Simulation summary

Within hybrid DFT (HSE06), Ge2 Li1 Te3 [C2/m, No. 12] is found to have a theoretical energy band gap of 0.84 eV.
Al1 O6 Te1 Y1 [P312, No. 149] was studied in hybrid DFT (HSE06), where its theoretical energy band gap equals 5.50 eV.